Calculated properties

| Crystal | Method | log10 p (cm^-3) | Acceptor level EA [eV] | Compensating charge density (log10 of the value in cm⁻³) | log10 dopant solubility [cm^-3] | Chemical potential excess over saturation [eV] |
|---|---|---|---|---|---|---|
| GaAs grown at 600 °C (anion share 0) with Sn at a doping level of 10^17 cm⁻³ | VASP (PBEsol with hybrid band edges) | 16.25 | 0.107 | 16.53 | 18.19 | -0.211 |